HSE06//r²SCAN+rVV10 run on initially clean monoclinic ZrO₂(1̄11) with 5.3 O per nm² each replaced by 2 Cl, reaction O(surface) + 2 HCl(g) → 2 Cl(surface) + H2O(g), 1.33 nm² cell (remark: not checked against measurements; a rebuilt layer, which a real surface needn't reach) finished: mean differential reaction energy over the range from zero to this coverage = -0.92 eV, mean ΔE_rxn from 3.0 nm⁻² up to this coverage = -0.14 eV
ωB97M-V//ωB97X-D3(BJ) run on gaseous CoO(OH)2, name: dihydroxooxocobalt finished: proportion of O 2p character in the extra electron's orbital in the optimised anion structure = 91 %, proportion of Co 3d character in the extra electron's orbital in the optimised anion structure = 7 %, excess-electron orbital RMS radius (optimised anion) = 1.2 Å
r²SCAN ΔSCF on r²SCAN+rVV10 geometries run on gaseous 1-isopropylcyclopentadiene (iPrCpH), C atom (bonded to 3 C), isolated molecule finished: vacuum-referenced C 1s core-level binding energy calibrated against one experimental peak = 289.80 eV, C 1s core-level shift with respect to C bound to 4 H atoms in gaseous CH₄ = -1.04 eV, C 1s CLS in the initial-state approximation, relative to C bonded to 4 H in an isolated CH₄ molecule = 0.57 eV, C 1s final-state shift (screening part only) vs. C bonded to 4 H in CH₄(g) = -1.61 eV
binary-encounter-Bethe (BEB) theory on Hartree-Fock orbitals with an ωB97M-V threshold run on gaseous 1-C4H8, name: 1-butene (remark: not checked against measurements) finished: electron-impact TICS at 70 eV = 10.2 Å², electron-impact TICS at 100 eV = 9.94 Å², electron-impact TICS at 200 eV = 7.86 Å², electron-impact TICS at 500 eV = 4.59 Å², electron-impact TICS at 1000 eV = 2.78 Å²
RPBE ΔSCF on r²SCAN+rVV10 geometries run on gaseous phenol, C atom (bonded to H and 2 C; the highest in binding energy of 3 such; one of 2 alike), isolated molecule finished: vacuum-referenced C 1s core-level binding energy calibrated against one experimental peak = 290.22 eV, C 1s core-level shift with respect to C bound to 4 H atoms in gaseous CH₄ = -0.62 eV
optB86b-vdW on r²SCAN geometries run on MoP in P6̄m2, molybdenum vacancy (V(Mo)) diffusion, self-diffusion (remark: not checked against measurements; a structure wasn't relaxed in its final electronic state; a saddle isn't fully relaxed; activation energies built on it missed their lab check) finished: barrier to migration parallel to the (001) plane = 3.98 eV, upper bound on the 3D migration barrier = 5.50 eV
RPBE on r²SCAN+rVV10 geometries run on one V atom on free-standing monolayer 1T-HfS2 with one S vacancy in the upper face (remark: not checked against measurements; assumes that the spin changes freely) finished: top-to-bottom penetration barrier (Eb) from the as-landed adsorbed state = 2.19 eV, penetration barrier from below, relative to the landing site = 2.74 eV
r²SCAN+rVV10 + spin-orbit coupling run on C_Se defect in a free-standing 1T-SnSe₂ monolayer (remark: the same atoms are lower as another defect; such values missed their lab check) finished: (2+/+) charge transition level above the VBM = -0.13 eV, (2+/+) charge transition level below the CBM = 1.21 eV, ε(+2/+1) − E_vac = -6.43 eV, (+/0) charge transition level above the VBM = 0.59 eV, (+/0) charge transition level below the CBM = 0.49 eV, ε(+1/0) − E_vac = -5.70 eV